{"formula": "germanium (100)-(2×1) with a single chlorine on each dimer atom", "case": "etch step (*Ge)GeCl3 + *Ge-Cl → *Ge-*Ge + GeCl4(g), where the two that stay were already bonded before the step (GeCl4 leaving, with a neighbour's Cl; once the site has reacted with 2 Cl2), 1.28 nm² surface cell", "xc": "HSE06-D3(BJ)//r2SCAN+rVV10", "remark": "r2SCAN+rVV10 missed its lab check on barriers; includes the strain of a crowded layer", "kinetic barrier [eV]": 0.53, "E_a,rev (from the adsorbed products) [eV]": 0.77}
{"formula": "an extra Rh atom in amorphous TiB2", "case": "relaxed from the largest voids, mean over sites", "xc": "r²SCAN", "remark": "a learned potential made the glass", "atoms-in-molecules (AIM) charge on Rh at the saddle of the easiest diffusion jump [e]": -0.51, "V_B(Rh) at the TS of the lowest-E_a hop [Å^3]": 16.6, "Rh magnetic moment at the saddle point of the easiest hop [μ_B]": 0.0, "minimum Rh–neighbour separation at the saddle point of the most facile hop [Å]": 2.05}
{"formula": "amorphous 3:1:2 indium-gallium-zinc oxide", "case": "hydroxyl's O at interstitial H (charge +1)", "xc": "r²SCAN", "remark": "such values missed their lab check; a learned potential made the glass; some sites aren't minima in HSE06; some sites include a lasting rearrangement of the glass", "size of the quadrupole coupling C_Q of ¹⁷O (mean over the 5 sites where it's bonded to 3 In) [MHz]": 5.37}
{"formula": "amorphous In-Ga oxide (In:Ga = 1:2)", "case": "O atom (neighbours Ga at 1.85 Å (which has 4 O), In at 2.09 Å (6 O), In at 2.14 Å (5 O)), defect-free, quenched sample 1", "xc": "r2SCAN ΔSCF", "remark": "not checked against measurements; a learned potential made the glass", "O 1s BE shift vs. mean O BE of the defect-free film [eV]": 0.02}
{"formula": "monoclinic HfO2", "case": "Co interstitial (Co_i), total spin moment of 2 μB in the +1 charge state and 1 μB in the 0 charge state, with a metastable structure in the 0 charge state", "xc": "DD-r2SCAN", "remark": "a lower electronic state was found; the host also self-traps holes; such values missed their lab check", "vertical optical emission energy, defect to valence band, charge 0 before capture [eV]": 4.31, "vertical photoionization energy for hole emission from charge state +1 [eV]": 6.53}
{"formula": "outward diffusion of N at the Al/Sc-terminated Al3Sc(111) surface", "case": "the most weakly bound atom of an adsorbed layer of 4.6 N atoms/nm² (4 per cell), with the others left on the surface, from its most stable site 2.15 to 4.3 Å deep to that up to 2.15 Å deep", "xc": "BEEF-vdW on rescaled rev-vdW-DF2 geometries", "remark": "not checked against measurements", "effective barrier for the overall process, ZPE not included [eV]": 0.99}
{"formula": "amorphous GaZnO_x (Ga/Zn = 1/2)", "case": "Ga atom (bonded to 4 O; to 5 O without the defect; 3.78 Å from the defect) at an O vacancy holding two H (charge 0; as two H on metals; the missing O was bonded to 2 Ga and 1 Zn; nearest metals Ga at 1.8 Å, Zn at 2.0 Å, Zn at 2.5 Å, Zn at 2.6 Å and Zn at 3.5 Å)", "xc": "r²SCAN", "remark": "not checked against measurements; a learned potential made the glass; includes a lasting rearrangement of the glass; with the core hole its sign may differ", "initial-state Ga 1s core-level binding energy shift relative to the Ga average in the defect-free film [eV]": -0.22, "initial-state contribution to the Ga 1s binding energy shift, referenced to the same atom with no defect present [eV]": -0.36}
{"formula": "clean Cu(111) vs. amorphous HfO2 with 6.7 OH/nm²", "case": "initial uptake of (cyclopentadienyl)trimethoxohafnium after the inhibitor bis(dimethylamino)dimethylsilane (100 Pa; a layer with a one-molecule gap in each cell wherever it stays), precursor gas at 10 Pa", "xc": "transition-state theory on r2SCAN+rVV10 (no better than guessing on published processes)", "remark": "this method missed its lab check on sticking probabilities; first steps on ideal surfaces, not a film's selectivity; one patch of a glass that a learned potential made; the limits are for a further step that takes 1 s or no time; this approach missed its lab check on selectivity; uptake on HfO2 may be too high", "minimum log10 ratio of the uptake rate on Cu(111) to that on HfO2 at 150 °C": -1.7, "minimum log10 ratio of the uptake rate on Cu(111) to that on HfO2 at 250 °C": -5.2, "minimum log10 ratio of the uptake rate on Cu(111) to that on HfO2 at 350 °C": -6.6, "upper estimate of log10 of the uptake rate on Cu(111) relative to HfO2 at 150 °C": -0.2, "upper estimate of log10 of the uptake rate on Cu(111) relative to HfO2 at 250 °C": -1.4, "upper estimate of log10 of the uptake rate on Cu(111) relative to HfO2 at 350 °C": -2.4}
{"formula": "a Si vacancy near the interface of Si4O5N2 on Si(001)", "case": "3.3 Å into the Si from interface 2, at a site bonded to 4 Si", "xc": "HSE06", "remark": "one site in one model; the carrier is trapped on other atoms nearby", "spin-only total magnetic moment of the supercell, charge state +1 [μ_B]": 1, "minimum Si–Si distance across the vacancy (q = +1) [Å]": 2.49, "largest atomic Hirshfeld spin population, on Si, charge state +1 [μ_B]": 0.53}
{"formula": "amorphous Al2O3 with 7.2 OH per 100 Å² of surface", "case": "reaction [C6H6N]* + MoO2Br2 → Br* + [C6H6N]MoO2Br at a full inhibitor layer of aniline (bound by aniline + OH* → C6H6N* + H2O; 4.5 per nm²), 1.11 nm² supercell", "xc": "r2SCAN+rVV10", "remark": "not checked against measurements; one patch of a glass that a learned potential made; the slab has a lower form", "reaction energy from the separated reactants to the separated products [eV]": 0.43}
{"formula": "Si(110) slab with H atoms on the remaining surface sites", "case": "band of the antisymmetric deformation of SiH3 bonded to Si (2 modes per cell) at the reacting site before the step SiH3* → SiH* + H2(g) (at two bonded surface atoms (Si-SiH3 and Si-H)), cell area 1.3 nm²", "xc": "r2SCAN+rVV10", "mean harmonic wavenumber weighted by IR intensity [1/cm]": 938, "harmonic wavenumber with deuterium substituted for hydrogen [1/cm]": 672}
{"formula": "gaseous NbCl5(PH3)", "case": "name: pentachloro(phosphine)niobium", "xc": "binary-encounter-Bethe (BEB) theory on Hartree-Fock orbitals with an ωB97M-V threshold", "remark": "not checked against measurements; Hartree-Fock's electronic state may differ from DFT's", "total electron-impact ionization cross section at 12 eV [Å²]": 0.256, "total electron-impact ionization cross section at 15 eV [Å²]": 2.37, "total electron-impact ionization cross section at 20 eV [Å²]": 8.13, "total electron-impact ionization cross section at 30 eV [Å²]": 15.8, "total electron-impact ionization cross section at 50 eV [Å²]": 21.9, "total electron-impact ionization cross section at 70 eV [Å²]": 23.0}
{"formula": "Ce-doped polar orthorhombic HfO2 (Pca2₁) with Ce on 12.5% of cation sites", "case": "zero stress, one Hf28Ce4O64 special quasirandom structure (SQS)", "xc": "r2SCAN+rVV10", "effective number of nearest neighbors of Ce": 6.7, "mean interatomic distance from Ce to its bonded neighbors [Å]": 2.267, "effective number of nearest neighbors of Hf": 6.8, "mean interatomic distance from Hf to its bonded neighbors [Å]": 2.136, "effective number of nearest neighbors of O": 3.4, "mean interatomic distance from O to its bonded neighbors [Å]": 2.146}
{"formula": "4-atom Cu cluster on bare bixbyite In2O3(111)", "case": "most stable configuration found, no reaction with the surface", "xc": "rev-vdW-DF2", "remark": "the same calculation in r2SCAN+rVV10 missed its lab check; rests on an intact structure that is metastable against reacting with the surface", "splitting energy into 2-atom + 2-atom adsorbed clusters [eV]": 1.44}
{"formula": "the aqueous cleavage of the Ga-P bond of Ga(OH)2(H2O)-PH2 (a cluster model of GaP) by H3PO4", "case": "3 further explicit waters, etchant at 1 mol/L, a path on which the metal first binds the new group", "xc": "LC-ωPBE-D3(BJ)/SMD//B3LYP-D4", "remark": "this method missed its lab check; the change with temperature is unreliable; the metal has fewer neighbors than in many solids, so may react far more easily than its film; the metal may hold too few waters; ωB97M-V's barriers on metals are below measured ones", "log10 of the Eyring rate constant per bond (s⁻¹) at 80 °C and 1 M etchant": 4.2, "log10 of the Eyring rate constant per bond (s⁻¹) at 160 °C and 1 M etchant": 5.7}
{"formula": "hexagonal La2O3", "case": "vacancy on the La sublattice (V_La), charge -2, spin 1/2, about Cs symmetry, nucleus: La with 7 O at 2.29 to 2.93 Å, 4.86 Å from the atom with the most spin", "xc": "HSE06", "remark": "this charge is never the stable one; the state is in doubt; the isotropic part lacks core polarization", "eigenvalue of the ¹³⁹La hyperfine interaction tensor with the smallest absolute value [MHz]": 16.0, "intermediate-magnitude principal value of the HFC tensor A(¹³⁹La) [MHz]": 16.2, "largest-magnitude principal value of the ¹³⁹La hyperfine tensor [MHz]": 59.8}
{"formula": "ZnGaInO4", "sg": "P2/m, monoclinic", "case": "substitutional Al impurity at the Ga site next to the F interstitial (Al_Ga–F_i), Ga/Zn order: rows, net charge: +2, spin: 3/2, symmetry: ~C1", "xc": "r2SCAN on HSE06 geometries", "net spin magnetization summed over all Al sites [electrons]": -0.01, "net spin magnetization summed over all F sites [electrons]": 0.03, "net spin magnetization summed over all Ga sites [electrons]": -0.04, "net spin magnetization summed over all In sites [electrons]": -0.01, "net spin magnetization summed over all O sites [electrons]": 2.92, "net spin magnetization summed over all Zn sites [electrons]": 0.11}
{"formula": "Ru(PF2)2(PF3)2(ads) → Ru(PF2)(PF3)2(ads) + PF2(ads) on Ru(0001)", "xc": "rev-vdW-DF2", "remark": "this method missed its lab check", "activation energy from the adsorbed reactant [eV]": 0.29}
{"formula": "gaseous neopentane", "case": "C atom (bonded to 3 H and C; one of 4 alike), in the isolated-molecule limit", "xc": "PBEsol ΔSCF on r2SCAN+rVV10 geometries", "C 1s ionization potential (IP, relative to vacuum, aligned to one experimental line) [eV]": 290.31, "C 1s chemical shift referenced to the carbon atom bonded to 4 H in the free CH4 molecule [eV]": -0.53}
{"formula": "diffusion of the Si vacancy along the Σ3 (111)[1-10] symmetric tilt grain boundary in fluorite NiSi2", "xc": "RPBE", "remark": "not checked against measurements", "defect segregation energy with respect to bulk NiSi2 (negative = bound) [eV]": 0.62}
{"formula": "clean Mo(110)", "case": "reaction [C4H9O3P]H* + MoOCl4 → [C4H9O3P]MoOCl3* + HCl at a full inhibitor layer of butylphosphonic acid (bound by BuPO3H2 → PC4H10O3* + ½ H2; 5.9 per nm²), 10 Pa gas pressure, 1.54 nm² cell", "xc": "transition-state theory on r2SCAN+rVV10", "remark": "not checked against measurements; each molecule is taken to wait as the bound ion; from a constrained structure, not a true saddle; its electronic state is in doubt; with estimated vibrations", "log10 of the reactive uptake coefficient at 400 °C": -28.7}
{"formula": "gaseous In(SH)2", "case": "name: bis(sulfanyl)indium", "xc": "CCSD(T)//ωB97X-D3(BJ)", "remark": "not checked against measurements", "vertical IE [eV]": 8.01, "adiabatic IE [eV]": 7.18, "vertical electron affinity (VEA) [eV]": 2.15, "AEA [eV]": 2.69, "negative-ion vertical detachment energy [eV]": 3.03}
{"formula": "CF2/W(110), clean surface", "case": "molecular adsorption, coverage 0.88 nm⁻²", "xc": "RPA@PBEsol//r2SCAN+rVV10", "remark": "not checked against measurements; at best metastable, as a reacted form is lower in r2SCAN+rVV10", "adsorption energy, defined as E(adsorbate/surface) − E(surface) − E(free adsorbate) [eV]": -2.08}
{"formula": "dissociative electron attachment to gas-phase WO2(NH2)2 yielding WO(NH2)2⁻ + O", "xc": "CCSD(T)//ωB97X-D3(BJ)", "remark": "not checked against measurements", "0 K thermochemical limit for the reaction [eV]": 6.55}